Simulation summary

Task: estimate the hybrid DFT (HSE06) result for a neutral P antisite on the Ga site (site 3 of 4) in Ga₄Al₄N₇P (space group Cm) (32-atom cell, from the pure elements) (remark: doubtful: it includes the strain energy of another functional's geometry).
Answer: formation energy 3.57 eV

Q: What does SCAN+rVV10 give for Zr₃C₂N (space group P-3m1)?
A: The density of states within about 0.2 eV of the Fermi level is 0.167 states/eV per atom.